DFT results

crystal & space group & functional & remark & formation energy referenced to the Pm3̄m phases of RhIn and LaIn [meV atom⁻¹] \\
\hline
LaRh3In4 & Im-3m & LAK & doubtful: the cell and its end members may not have kept one structure & 524.6 \\
La₃RhIn₄ & Im3̄m & HISS & doubtful: it includes the strain energy of another functional's geometry & 382.6 \\